Within DFT-HSE06, F substituting for O (next to 3 Cd and 1 Cu) in CuCdZn2O4 (P3m1) (6.25% F) is found to have a total spin moment ms of the cell of 3.108 Bohr magnetons and a largest on-site spin moment of 0.709 Bohr magnetons.
A Mo_{Nb} center in trigonal chromium titanium niobium nitride (Cr₂Ti₃NbN₆) (P3m1) (1 in every 4 substituted) was studied in HISS, where its total spin moment ms of the cell equals 20 Bohr magnetons and its largest on-site spin moment equals 2.605 Bohr magnetons.